According to r2SCAN+rVV10, a vacuum-separated HfO2 (110) slab containing 6 cation planes and constructed from the tetragonal structure (space group P42/nmc) (indexed on a 3.6 × 3.6 × 5.2 Å cell, with 1 HF taken up on each face per 26 Å² cell) (remark: not checked against measurements; it may have no barrier to the lower form; only metastable) has a surface stress along the 5.04 Å cell edge (tensile positive) of 1.90 N/m, a surface stress perpendicular to the 5.04 Å cell edge (tensile positive) of 4.13 N/m and an absolute shear surface stress along the 5.04 Å lattice vector of 0.01 N/m.

According to r2SCAN+rVV10, a slab model of the orthorhombic Pca21 Hf0.5Zr0.5O2 (100) surface (free-standing, 6 cation layers) (polar axis c, Hf and Zr in alternate planes, bare) (remark: not checked against measurements) has a surface stress along the 5.04 Å cell edge (tensile positive) of 1.05 N/m, a surface stress perpendicular to the 5.04 Å cell edge (tensile positive) of 0.92 N/m and an absolute shear surface stress along the 5.04 Å lattice vector of 5.66 N/m.